Re solute at the Σ19 (116)/[1$\bar{1}$0] symmetrical tilt grain boundary of bcc Mo, segregation site: most open Mo, boundary area per solute atom = 0.61 nm² by r2SCAN (remark: this method missed its lab check) → segregation energy from a substitutional site in bulk Mo (negative if bound) 0.13 eV